DFT results

Compound & System & Method & Remark & Result \\
\hline
amorphous InGaZnO₄ generated with a cooling rate of 270 K/ps & Zn atom (neighbours O at 1.97, 1.99 and 2.07 Å; H at 1.63 Å; nearest metal Zn at 2.91 Å; 1.63 Å from the defect) at an O vacancy holding two H (charge +2; as one H on metal and a hydroxyl; the missing O was bonded to 2 In and 2 Zn; nearest metals Zn at 1.7 Å, Zn at 1.9 Å, In at 2.9 Å, In at 3.4 Å and Ga at 3.5 Å) & LAK on r2SCAN geometries & such values missed their lab check; a learned potential made the glass; includes a lasting rearrangement of the glass & QCC C_Q for Zn-67 -18.5 MHz; quadrupolar asymmetry 0.84 \\
clean Pt(111) & reaction RuCp2 → Ru(C5H5)* + C5H5* (RuCp2 = bis(cyclopentadienyl)ruthenium), 10 Pa gas pressure, 1.07 nm² cell & transition-state theory on rev-vdW-DF2//r2SCAN+rVV10 & this method missed its lab check on sticking probabilities; a higher saddle may lie on the way; crowded by its periodic images; its electronic state is in doubt; the adsorbed molecule has a nearly broken bond & Arrhenius E_a of the reaction from the adsorbed state at 250 °C 0.22 eV; log10 of the surface reaction rate constant relative to the adsorbed state, k in s⁻¹, T = 250 °C 11.6 \\